Calculated properties

| formula | space group | method | largest spin moment within a sphere [μB] | best other order less best altermagnet [meV per magnetic atom] |
|---|---|---|---|---|
| orthorhombic intermetallic ZrVGa | Pnma | DFT-r2SCAN | 1.65 | -97 |